DFT results

PET-OMAD-S (machine-learned potential) gives Li4Zn3 [I4/mmm] an enthalpy of formation of -0.1 eV per atom.
r²SCAN predicts that La2OsFeSi4 [Amm2] has an enthalpy of formation of -0.7 eV per atom.
GGA-PBEsol predicts that BaLaZnNbO6 [P1] has an enthalpy of formation of -2.8 eV per atom.
OFR2 predicts that Pb7Si2C3 [Cm] (remark: doubtful: it includes the strain energy of another functional's geometry) has an enthalpy of formation of 0.9 eV per atom.
PET-OMat-S (machine-learned potential) gives Co6Cu2AgAl6 [Fmmm] an enthalpy of formation of -0.2 eV per atom.
PET-OMat-S (machine-learned potential) gives LaTlSeTe [P-6m2] an enthalpy of formation of -1.3 eV per atom.
vdW-DF-C09 gives K2HfTaO6 [P4/mmm] an enthalpy of formation of -2.9 eV per atom.
r²SCAN gives Ag4Hg2Sn2SOTe6 [Cm] an enthalpy of formation of -0.2 eV per atom.
r²SCAN+SOC gives Hf2Ti2NbN5 [R-3m] an enthalpy of formation of -1.7 eV per atom.
GGA-PBEsol predicts that Lu4CSe3 [Cmmm] has an enthalpy of formation of -1.4 eV per atom.
RPA@r²SCAN predicts that LiZrRhGe [F-43m] (remark: doubtful: it includes the strain energy of another functional's geometry) has an enthalpy of formation of -0.8 eV per atom.
LDA predicts that LaPtAuZn2 [P4/nmm] (remark: doubtful: it includes the strain energy of another functional's geometry) has an enthalpy of formation of -0.7 eV per atom.
LAK predicts that MgHg7O8 [Cm] (remark: doubtful: it includes the strain energy of another functional's geometry) has an enthalpy of formation of -0.5 eV per atom.
r²SCAN+D3(BJ) gives C30H36Br2N2O4 [P-1] (remark: doubtful: the cell isn't fully relaxed) an enthalpy of formation of -0.2 eV per atom.
LDA predicts that HfTaAl [P63/mmc] has an enthalpy of formation of -0.2 eV per atom.
LDA gives ZrRuCoGa [F-43m] an enthalpy of formation of -0.5 eV per atom.
r²SCAN gives AuTaNbSb3 [I212121] an enthalpy of formation of -0.1 eV per atom.
PET-OMAD-S (machine-learned potential) gives Sr2PtAuAl12 [I4/mmm] an enthalpy of formation of -0.4 eV per atom.
r²SCAN predicts that Rh2CoAl4 [P4/mmm] has an enthalpy of formation of -0.8 eV per atom.
HSE predicts that CaCd [Fd-3m] (remark: doubtful: it includes the strain energy of another functional's geometry) has an enthalpy of formation of -0.2 eV per atom.
HSE predicts that La4ScGa3O12 [P-1] has an enthalpy of formation of -3.0 eV per atom.
rev-vdW-DF2 predicts that LaPd [P63/mmc] has an enthalpy of formation of -0.7 eV per atom. Measurements on LaPd (Cmcm) find a formation enthalpy of -150 kJ/mol (298 K, high temperature calorimetry).
HSE predicts that NiAuAgIn2 [P3m1] (remark: doubtful: it includes the strain energy of another functional's geometry) has an enthalpy of formation of -0.1 eV per atom.
HSE predicts that Y5NiSe4 [I4/m] has an enthalpy of formation of -1.7 eV per atom.